a mean-field microkinetic model on optB88-vdW//rev-vdW-DF2 (worse than guessing on published processes) run on thermal ALD of Ru on Ru(0001) from Ru(acac)2(CO)2, then AlH3(N(CH3)3), doses: 10 Pa for 2 s then 100 Pa for 10 s, with 5 s purges, acac: acetylacetonate (remark: this model missed its lab check; the model has no sink for the precursor's carbon, so any that stays limits growth; the cycles deposit an excess of the co-reactant's metal, with solid Al2O3 favoured; the co-reactant alone keeps depositing its own metal) finished: net GPC (Ru, 100 °C) = 0.0066 atoms/nm²